DFT results

- Cu8GeS6 (Pmn21): DFT (r2SCAN) average atomic basin volume of copper from Bader analysis 12.9 Å³, average atomic basin volume of germanium from Bader analysis 11.6 Å³, average atomic basin volume of sulfur from Bader analysis 20.4 Å³
- IrF4 (Fdd2): DFT (r2SCAN) B/G ratio 2.27, v_l 3.10 km s⁻¹, v_t 1.63 km s⁻¹, average sound velocity 1.83 km s⁻¹, Debye temperature θ_D 233 K, minimum lattice thermal conductivity 0.65 W m-1 K-1
- NaAgMgF4 (Imma): DFT (r2SCAN) average net Bader charge per Na atom 0.90 e, average net Bader charge per Ag atom 0.75 e, average net Bader charge per Mg atom 1.79 e, average net Bader charge per F atom -0.86 e
- Sc4MgRh (F-43m): DFT (r2SCAN) net magnetization 0.1 μB per atom
- PtPdZr4 (P4/mcc, #124): DFT (r2SCAN) EFG V_zz (Zr) 7.11 ×10²¹ V/m², Zr quadrupolar asymmetry parameter η_Q 0.96, Zr quadrupolar coupling magnitude 30.3 MHz, max. NQR freq. (Zr) 8.06 MHz, EFG V_zz (Pd) -5.63 ×10²¹ V/m², Pd quadrupolar asymmetry parameter η_Q 0.00
- CsGdC2O6 (P-1, #2): DFT (r2SCAN) slope of E_g versus pressure 82.5 meV/GPa, theoretical bandgap volume deformation potential α_V -4.03 eV, theoretical direct band gap deformation potential ∂E_g,dir/∂ln V -4.05 eV, fractional change in magnetic moment per fractional change in volume 0.00, B 48.8 GPa
- ZrMnAs (I4/mmm): DFT (r2SCAN) max. atomic-sphere spin moment m_s 3.50 μ_B, altermagnetic stabilisation energy, min E_other − min E_AM -19 meV per magnetic atom
- InZn5Y6 (Immm, #71): DFT (r2SCAN) (remark: metallic, and in good metals electrons carry most of the heat) B/G ratio 1.67, v_l 4.49 km s⁻¹, v_t 2.59 km s⁻¹, average sound velocity 2.87 km s⁻¹, Debye temperature θ_D 299 K, minimum lattice thermal conductivity 0.66 W m-1 K-1
- KSrZn2F8 (I-4): DFT (r2SCAN) shortest Zn–F bond length 1.86 Å, shortest Sr–F bond length 2.48 Å, shortest K–F bond length 2.62 Å
- K6InO4 (P63mc): DFT (r2SCAN) In 5s PDOS at E_F (states/eV/In atom) 0.018, In 5p PDOS at E_F (states/eV/In atom) 0.002, O 2p PDOS at E_F (states/eV/O atom) 0.021
- NpRhCd2O8 (Cmmm, #65): DFT (r2SCAN) effective electron mass in the b direction 48 m_e
- BiIn4 (Cmce, #64): r2SCAN+rVV10 worst-axis ρ_0λ 15.6 ×10⁻¹⁶ Ω m²